Simulation summary

Calculations on layered Li2MnO3 (C2/m) (at 600 K) with r2SCAN+U yield a frequency below which heat is carried (50%) of 125 cm-1 and a frequency below which heat is carried (90%) of 397 cm-1.

Calculations on Ga2GeTe (I-42d, no. 122) (T = 300 K) with r2SCAN+rVV10 yield a frequency below which heat is carried (50%) of 45 cm-1 and a frequency below which heat is carried (90%) of 92 cm-1.

With r²SCAN, we obtain for cubic hafnium(IV) nitride (I-43d, no. 220) (T = 600 K) a frequency below which heat is carried (50%) of 95 cm-1 and a frequency below which heat is carried (90%) of 366 cm-1.

Calculations on Fe3Ti2Sb2 (R3m, no. 160) (T = 300 K) with r²SCAN yield a frequency below which heat is carried (50%) of 79 cm-1 and a frequency below which heat is carried (90%) of 187 cm-1.

With r²SCAN, we obtain for AlB2-type magnesium diboride (P6/mmm, no. 191) (T = 600 K) a frequency below which heat is carried (50%) of 298 cm-1 and a frequency below which heat is carried (90%) of 627 cm-1.

Calculations on Mo2Te3Se (P-6m2, no. 187) (T = 600 K) with r2SCAN+rVV10 yield a frequency below which heat is carried (50%) of 56 cm-1 and a frequency below which heat is carried (90%) of 103 cm-1.

Calculations on AlGaBaTe4 (P4/nbm, no. 125) (T = 600 K) with r2SCAN+rVV10 yield a frequency below which heat is carried (50%) of 27 cm-1 and a frequency below which heat is carried (90%) of 81 cm-1.

With r²SCAN, we obtain for CaHfB2O6 (R-3, no. 148) (T = 600 K) a frequency below which heat is carried (50%) of 63 cm-1 and a frequency below which heat is carried (90%) of 226 cm-1.

With r²SCAN, we obtain for PbAs2O6 (P-31m, no. 162) (T = 600 K) a frequency below which heat is carried (50%) of 137 cm-1 and a frequency below which heat is carried (90%) of 390 cm-1.

Calculations on TaAg3Se4 (P-43m, no. 215) (T = 300 K) with r2SCAN+rVV10 yield a frequency below which heat is carried (50%) of 18 cm-1 and a frequency below which heat is carried (90%) of 45 cm-1.

With r2SCAN+rVV10, we obtain for MnBi2S4 (Fd-3m, no. 227) (T = 300 K) a frequency below which heat is carried (50%) of 37 cm-1 and a frequency below which heat is carried (90%) of 80 cm-1.

Calculations on Li2ZnW2O8 (P-1) (at 300 K) with r²SCAN yield a frequency below which heat is carried (50%) of 64 cm-1 and a frequency below which heat is carried (90%) of 320 cm-1.

With r²SCAN, we obtain for perovskite RhPrO3 (T = 300 K) a frequency below which heat is carried (50%) of 71 cm-1 and a frequency below which heat is carried (90%) of 202 cm-1.

With r2SCAN+U+rVV10, we obtain for MnK4Br6 (R-3c, no. 167) (T = 300 K) a frequency below which heat is carried (50%) of 26 cm-1 and a frequency below which heat is carried (90%) of 82 cm-1.

With r²SCAN, we obtain for Zr3Te (I-4, no. 82) (T = 600 K) a frequency below which heat is carried (50%) of 41 cm-1 and a frequency below which heat is carried (90%) of 115 cm-1.

Calculations on CaB2S4 (Cccm, no. 66) (T = 300 K) with r²SCAN yield a frequency below which heat is carried (50%) of 105 cm-1 and a frequency below which heat is carried (90%) of 273 cm-1.